DFT results

HISS run on Sr₂Mg₂Zn₃AgSi₄ [Cm] (remark: doubtful: it includes the strain energy of another functional's geometry) finished: mixing energy relative to SrMgAg₂Si₂ and SrMgZn₂Si₂ in the P-3m1 structure = 0.404 meV atom⁻¹